reduced-density amorphous InGaZnO4 (ρ = 5.24 g cm⁻³), O atom (bonded to 1 In, 1 Ga and 1 Zn; 3.09 Å from the defect) at an O vacancy holding one H (charge +1; as H on metal; the missing O was bonded to 2 In, 1 Ga and 1 Zn; nearest metals Ga at 1.8 Å, Zn at 2.0 Å, In at 2.5 Å, In at 3.1 Å and In at 3.7 Å) | LAK on r2SCAN geometries (remark: such values missed their lab check; a learned potential made the glass) | C_Q(¹⁷O): 4.82 MHz